First-principles data

Formula & Case & Theory & Remark & Surface energy (mean of both faces, relative to the equally strained crystal) [J/m²] & Energy relative to the bulk monoclinic (P21/c) phase without strain [meV per cation] & Energy of the equally strained crystal that it was cut from relative to the bulk monoclinic (P21/c) phase without strain [meV per cation] & Magnitude of the difference between its faces' vacuum levels [eV] \\
\hline
unsupported 6-cation-layer Hf$_{0.5}$Zr$_{0.5}$O$_{2}$ (001) slab cleaved from the antipolar Pbca phase & indexed on a 10.0 × 5.2 × 5.1 Å cell, Hf and Zr in alternate planes, at -1.5% biaxial strain, bare & r2SCAN+rVV10 & not checked against measurements & 2.1 & 611.5 & 46.1 & 0.00 \\